r2SCAN+rVV10 run on SmBr3 (samarium(III) bromide) (#63), (021) surface, Br termination above Sm, from the bulk band edges (remark: 4f levels left out) finished: conduction band minimum below the vacuum level = 4.2 eV
hybrid DFT (HSE06) run on K2Ni(H2P2O7)2·2H2O (001) surface (#2), O termination above H, O and HO, from the bulk band edges finished: conduction band minimum below the vacuum level = 1.9 eV